| formula | symmetry | case | theory | remark | result |
|---|---|---|---|---|---|
| Cu2HgSnTe4 | I-42m | Hg on Cu's site | r2SCAN+rVV10 with HSE06 band edges | further charges may be stable | (0/+) CTL above the VBM 0.38 eV; (0/+) CTL below the CBM 0.01 eV |
| monoclinic ZrO2 | P21/c | Cl on O's site next to interstitial F | HSE06 | - | metastable (+/2+) CTL above the VBM 1.85 eV; metastable (+/2+) CTL below the CBM 3.36 eV; metastable (0/+) CTL above the VBM 1.08 eV; metastable (0/+) CTL below the CBM 4.13 eV |
| ZnSnP14 | Pnma, #62 | - | r2SCAN | - | heat of formation -0.1 eV atom⁻¹ |
| A-lanthanum oxide | - | Hf_La-O_i pair | r2SCAN | - | metastable (0/+) CTL above the VBM 1.43 eV; metastable (-/0) CTL above the VBM 0.75 eV; metastable (2-/-) CTL above the VBM 4.38 eV |
| suredaite (PbSnS3) | - | (100) surface plane, Pb termination above S (out of SnS), S, Sn (out of SnS), S, Pb and S, from the bulk band edges | HSE06 | - | ionization potential (IP) 4.5 eV |
| TiCr3Al2C2 | P3m1, #156 | (10-10) surface plane, Al (out of TiCrAl) termination above 2 Cr (out of Cr2Al) and 2 C | r2SCAN | - | WF 4.4 eV |
| Ba3Sb2S7 | C2/c, #15 | point defect H_i | DD-RSH-CAM | - | (-/+) CTL above the VBM 1.75 eV; (-/+) CTL below the CBM 1.54 eV |
| HfO2 | Pca21 | Ti on Hf's site next to interstitial H | HSE06 | - | (+/2+) CTL above the VBM 0.48 eV; (+/2+) CTL below the CBM 5.60 eV; (0/+) CTL above the VBM 3.39 eV; (0/+) CTL below the CBM 2.70 eV; (2-/0) CTL above the VBM 4.33 eV; (2-/0) CTL below the CBM 1.76 eV |
| chalcopyrite MgGeSb2 | - | point defect Eu_Mg | r2SCAN+rVV10 with HSE06 band edges | - | no. of unpaired electrons for defect charge +1 6; no. of unpaired electrons for defect charge 0 7 |
| LiH | Fm-3m | interstitial Li | r2SCAN with HSE06 band edges | - | (0/+) CTL above the VBM 3.95 eV; (0/+) CTL below the CBM 0.02 eV |
| Mg2TeS | P3m1, #156 | point defect V_Te | r2SCAN+rVV10 with HSE06 band edges | further charges may be stable | (+/2+) CTL above the VBM 0.72 eV; (+/2+) CTL below the CBM 1.67 eV; (0/+) CTL above the VBM 0.99 eV; (0/+) CTL below the CBM 1.41 eV |
| LiCrP2O7 | P21 | (001) surface, ending in O over PO and O, from the bulk band edges | HSE06 | - | ionization potential (IP) 10.4 eV |
| Li2PdO2 | Immm, #71 | point defect V_O | r2SCAN with HSE06 band edges | further charges may be stable | no. of unpaired electrons for defect charge 0 0.00; no. of unpaired electrons for defect charge -1 1 |
| wurtzite cadmium telluride | - | point defect F_Te | r2SCAN+rVV10 with HSE06 band edges | - | E_ZPL (hole capture, initial charge -1) 0.81 eV; relaxation energy E_rel (hole capture, initial charge -1) 0.40 eV; average vibrational quantum for hole capture by a center of charge -1 15 meV; Huang–Rhys factor S (lower bound, hole capture, q = -1) 27.1; classical energy barrier for hole capture by multiphonon emission at charge -1 0.11 eV; vertical emission energy for radiative hole capture by the -1 state 0.42 eV |
| CaV2O6 | C2/m | N on O's site, site 4i at 0.25 0 0.4 | r2SCAN with HSE06 band edges | further charges may be stable | E_ZPL (hole capture, initial charge -1) 2.28 eV; relaxation energy E_rel (hole capture, initial charge -1) 0.85 eV; average vibrational quantum for hole capture by a center of charge -1 65 meV; Huang–Rhys factor S (lower bound, hole capture, q = -1) 13.2; classical energy barrier for hole capture by multiphonon emission at charge -1 0.60 eV; vertical emission energy for radiative hole capture by the -1 state 1.43 eV |
| tetragonal magnesium orthotitanate | - | point defect V_Mg, at (0, 0.25, 0) on Wyckoff site 4a, growth optimized to form this defect | r2SCAN with HSE06 band edges | - | midgap formation energy 1.95 eV |